Calculated properties

Crystal, Symmetry, System, Method, Remark, Result
TaMo3Se8, Pmm2, "chlorine dopant on a selenium site (ClSe) (site 3 of 4), site fraction 1/16", rVV10, -, substitution energy E_sub 0.05 eV
Co2NiAl4, R3m, "(11-20) surface, 5.4 Å film", r²SCAN, -, computed bandgap 0.00 eV
Hf3Se(110) slab, Cmcm, 10.1 Å thick film, r²SCAN, -, DOS within ~0.2 eV of E_F 0.865 states/eV per atom
TiPdSi(001) slab, Pnma, 7.4 Å thick film, r2SCAN+D3(BJ), -, specific surface energy 2.79 J/m2
TaWO4(100) slab, Pmn21, 6.9 Å thick film, PBEsol, doubtful: the cell isn't fully relaxed, DOS within ~0.2 eV of E_F 0.184 states/eV per atom
Mn3Co4Pt, P-4m2, -, r²SCAN, "doubtful: the run may have ended in a false, metastable or unconverged electronic or spin state", DOS within ~0.4 eV of E_F 0.560 states/eV per atom; spin polarization near the Fermi level -40.71 %
Pt8Ga, I4/mmm, -, PET-OMat-S (machine-learned potential), -, softest optical mode frequency at q = 0 (negative if unstable) 80.30 cm-1
HfZrCN, P3m1, "molybdenum dopant on a hafnium site (MoHf) (next to 6 C), site fraction 1/8", r2SCAN+SOC, doubtful: it includes the strain energy of another functional's geometry, substitution energy E_sub 1.75 eV
ScTaGa, P4/nmm, "tin dopant on a gallium site (SnGa), site fraction 1/8", HSE06, -, DOS within ~0.4 eV of E_F 0.386 states/eV per atom
ThCd2(10-11) slab, P6/mmm, 13.3 Å thick film, r2SCAN+SOC, -, work function 3.61 eV
Cr4Fe, C2/m, "(010) surface, 8.0 Å film", PBEsol, -, net spin moment 0.37 Bohr magnetons per atom
PdNiCu2, R-3m, "(11-20) surface, 3.9 Å film", HSEsol, -, computed bandgap 0.00 eV
Sc2Te3, C2/m, "(010) surface, 6.1 Å film", r²SCAN, -, specific surface energy 0.42 J/m2
SnSi, P21, -, PBEsol, -, enthalpy of formation 0.19 eV atom⁻¹
Pd7BiAs2, Fmmm, "neutral palladium on the arsenic site (PdAs), 30-atom supercell", PBEsol, -, DOS within ~0.4 eV of E_F 0.508 states/eV per atom
CdSe, P42/mnm, "(001) surface, 8.6 Å film", HSEsol, doubtful: it includes the strain energy of another functional's geometry, specific surface energy 0.37 J/m2